{"formula": "Ir₅Y₂GeB₂", "sg": "No. 127", "xc": "r2SCAN", "B-site Vzz [×10²¹ V/m²]": -0.30, "size of the B NMR quadrupolar coupling CQ [MHz]": 0.293, "frequency of the uppermost B NQR line [MHz]": 0.151}
{"formula": "AgAsSe2", "sg": "P4mm", "xc": "r2SCAN", "luminous transmittance of a 10 nm thick film [%]": 33}
{"formula": "strontium nitride fluoride", "sg": "No. 227", "case": "Fᵢ, in the growth that favours it most", "xc": "r2SCAN with HSE06 band edges", "remark": "further charges may be stable", "formation energy with the Fermi level at midgap [eV]": 0.36}
{"formula": "Sn₃In₄O₁₂", "sg": "No. 1", "case": "Cr_{Sn}, site 1a at 0.4 0.69 0.86, in the growth that favours it most", "xc": "r2SCAN with HSE06 band edges", "formation energy with the Fermi level at midgap [eV]": 0.24}
{"formula": "CdAuCa", "sg": "No. 62", "xc": "r2SCAN", "Au-site Vzz [×10²¹ V/m²]": 19.5, "asymmetry parameter of the electric field gradient at Au": 0.95}
{"formula": "CdCuAgSiTe₄", "sg": "No. 82", "case": "Mn_{Cu}, in the growth that favours it most", "xc": "r2SCAN+rVV10 with HSE06 band edges", "remark": "further charges may be stable", "formation energy with the Fermi level at midgap [eV]": 0.70}
{"formula": "α-GeTe", "sg": "R3m", "case": "Sn on Te's site", "xc": "DD-RSH-CAM", "charge-state transition level (0/1-) referenced to the VBM [eV]": 0.00, "charge-state transition level (0/1-) under the CBM [eV]": 0.56, "charge-state transition level (1-/2-) referenced to the VBM [eV]": 0.00, "charge-state transition level (1-/2-) under the CBM [eV]": 0.56}
{"formula": "cinnabar-type mercury monoxide", "xc": "r2SCAN+rVV10", "rms displacement of Hg along c at 298 K [Å]": 0.129, "r.m.s. amplitude of thermal vibration of Hg transverse to the c-axis at T = 298 K [Å]": 0.126, "rms displacement of O along c at 298 K [Å]": 0.143, "r.m.s. amplitude of thermal vibration of O transverse to the c-axis at T = 298 K [Å]": 0.144}
{"formula": "MnPdF6", "sg": "R-3", "xc": "r2SCAN+U", "magnetization M [μB per atom]": 0.00}
{"formula": "trisodium arsenide", "sg": "No. 194", "xc": "r2SCAN+SOC", "remark": "The undoped crystal's own electrons and holes change the coefficient by 10 μV/K or more up to 10¹⁸ per cm³ at 600 K and up to 10¹⁹ at 900 K, and the second set's often at heavier doping and lower temperature too. Those values, of which some even have their sign reversed, hang on the gap, and on giving electrons and holes the same relaxation time. r2SCAN usually makes a gap too narrow. HSE06 gives these bands a gap of 0.66 eV", "intrinsic a-axis conductivity per unit relaxation time (σa/τ) at room temperature [×10¹⁸ per Ω m s]": 1.4e-05, "intrinsic electrical conductivity in the c direction divided by the relaxation time at room temperature [×10¹⁸ per Ω m s]": 1.2e-05}
{"formula": "CoMn₂Sb", "sg": "No. 44", "xc": "r2SCAN+SOC", "magnetic anisotropy constant K [MJ/m³]": 0.53, "magnetocrystalline anisotropy (MCA) [meV per magnetic atom]": 0.067}
{"formula": "PuNi3-type ThFe3", "sg": "R-3m", "xc": "r2SCAN+SOC", "magnetic anisotropy constant K [MJ/m³]": 0.40, "magnetocrystalline anisotropy (MCA) [meV per magnetic atom]": 0.054}